Compound; Space group; System; measured; Functional; Remark; Result
monoclinic BaCrTeO6; C2; -; -; r²SCAN+U; -; "crystallographic density Dx 5.16 g/cc; formation energy ΔEcp relative to the most competing phases 19 meV per atom"
orthorhombic YZr4N6; Cmcm; -; -; r2SCAN meta-GGA; -; "crystallographic density Dx 6.36 g/cc; formation energy ΔEcp relative to the most competing phases -22 meV per atom; atomisation energy per atom 6.97 eV per atom; DOS at EF 0.11 per eV per atom"
Heusler Ni2ZrIn; Fm-3m; -; -; r2SCAN meta-GGA; -; B0 154 GPa
triclinic FeZrF6; P-1; -; -; r²SCAN+U; -; magnetization M 0.00 μB/atom
La2Zn3Ga5; P-4m2; (112) surface, slab: large; -; RPBE; -; "DFT-RPBE adsorption energy E_ads of H -0.148 eV; energy of adsorption of CO (GGA-RPBE) -0.45 eV; RPBE adsorption energy of H relative to that of CO 0.30 eV"
orthorhombic La9Ni5O19; Fmm2; -; -; r²SCAN+U; -; calculated Eg (direct) 0.72 eV
tetragonal TiTaCu; P4/nmm; (1 0 2)-oriented surface; -; r2SCAN meta-GGA; -; E_surf 2.38 J/m²
orthorhombic Sc5Ge2Se2; Cmce; -; -; r²SCAN+rVV10; -; formation energy -1.30 eV per atom
cubic Cu4ZrTe4; P-43m; (1 0 0)-oriented surface; -; r²SCAN+rVV10; may be polar; E_surf 1.09 J/m²
hexagonal Ho3Er3MnBi2; P-62m; -; -; r2SCAN meta-GGA; -; "crystallographic density Dx 9.69 g/cc; DOS at EF 0.37 per eV per atom"
layered monoclinic GeSe2; -; interstitial Zn atom; -; the study of a defect in DD-RSH-CAM (with r²SCAN+rVV10's lattice and size correction); -; "donor ionisation energy EC − ED calculated with DD-RSH-CAM 1.46 eV; DD-RSH-CAM acceptor ionisation energy of the defect, measured from the valence band edge 2.70 eV; depth of the deepest CTL from the closest band edge (DD-RSH-CAM functional) 1.46 eV"
rhombohedral Bi3AsTe3S3; R3m; -; -; r²SCAN+rVV10; -; formation energy -0.26 eV per atom
Ra2WO5; Pnma; -; -; r²SCAN+rVV10; -; magnetization M 0.00 μB/atom
double perovskite Sr2YSbO6; -; (1 1 -3)-oriented surface; -; r2SCAN meta-GGA; -; E_surf 1.35 J/m²
monoclinic HfMoO4; P21/c; -; -; r²SCAN+rVV10; -; B0 255 GPa
rhombohedral Hf2Ti2N3; R-3m; (10-17)-oriented surface, slab: large; -; r2SCAN meta-GGA; -; "ΔE_H* (r2SCAN) -1.38 eV; ΔE_S* (r2SCAN) -3.66 eV; hydrogen adsorption energy minus sulfur adsorption energy with the r2SCAN meta-GGA functional 2.28 eV"
Ba8Sr7CaTi16O48; I4/mmm; -; -; r²SCANh; -; "calculated band gap with SOC 3.04 eV; crystallographic density Dx 5.59 g/cc; formation energy ΔEcp relative to the most competing phases 10 meV per atom"
TaWB; Cmcm; -; -; r2SCAN meta-GGA; -; volume per atom 12.8 Å3/atom
Ti8N5; P-4m2; -; -; RPBE; −3.06 eV on another face; DFT-RPBE adsorption energy E_ads of O -2.84 eV
HfBeSi; P63/mmc; -; -; r2SCAN meta-GGA; -; average energy of a set of vacancies 1.99 eV
triclinic Pb7HfSn8Te16; P1; -; -; r²SCANh; -; formation energy -0.35 eV per atom
rhombohedral SrHf(BO3)2; R-3; -; -; an optimally tuned hybrid (PBE-based, with a spin-orbit correction); -; calculated optimally tuned hybrid-functional separation between the lowest direct gap and the fundamental gap 0.10 eV
tetragonal Ag8Cd16Al7SbS32; I-42m; -; -; HSEsol; -; volume per atom 23.0 Å3/atom
monoclinic Cu6Zn3Sn3Se4S8; Cm; Ti substitutional on Cu; -; r²SCAN, against HSE06's band edges; -; "deepest defect level measured from the nearest band edge 0.43 eV; defect emission peak energy 0.32 eV; classical carrier capture barrier ΔEb 0.15 eV"
CsCl-type MgRh; -; (1 1 0)-oriented surface; -; r2SCAN meta-GGA; -; WF 4.33 eV
MgMo2O7; P21/c; -; -; r2SCAN meta-GGA; -; calculated VBM–CBM gap 4.05 eV
orthorhombic TmRh4Ge2; Pnma; (0 0 1)-oriented surface, slab: large; -; RPBE; -; energy of adsorption of CO (GGA-RPBE) -1.781 eV
YSI; Pmmn; (001) surface; -; r²SCAN+rVV10; -; E_surf 0.10 J/m²
orthorhombic YWO4; Cmmm; -; -; r2SCAN meta-GGA; -; calculated VBM–CBM gap 1.04 eV
orthorhombic Sc2S3; Fddd; carriers: holes, level: amset, length: 16, thickness: 5, oxide: 1, gates: 2, supply: 0.7, off: -8; -; r2SCAN meta-GGA; -; "pFET subthreshold swing 75 mV per decade; PMOS DIBL 84 mV/V; hole drift mobility along the source–drain axis 35.4 cm2/V·s; 1/τ_POP of channel holes 64.1 per ps"
orthoferrite YbFeO3; Pnma; -; saturation moment per atom = 0.009 μB (orthoferrite, in a saturating field, weak ferromagnetic moment of canted antiferromagnet); r2SCAN meta-GGA; the magnetic order is undecided; magnetization M 0.00 μB/atom
MgPd2Cu; I4/mmm; -; -; r2SCAN meta-GGA; -; volume per atom 14.2 Å3/atom